Calculated properties

According to r²SCAN, an O atom (bonded to 2 In, 1 Ga and 1 Zn; 3.34 Å from the defect) at an O vacancy (charge +2; the missing O was bonded to 1 In, 2 Ga and 1 Zn; nearest metals Ga at 2.1 Å, In at 2.2 Å, Ga at 2.3 Å, Zn at 2.4 Å and Ga at 3.6 Å) in a-InGaZnO4 (cooling rate 270 K/ps) (remark: such values missed their lab check; a learned potential made the glass) has a ¹⁷O NMR quadrupolar coupling parameter C_Q of 3.38 MHz and an asymmetry parameter of the nuclear quadrupole interaction of 0.58.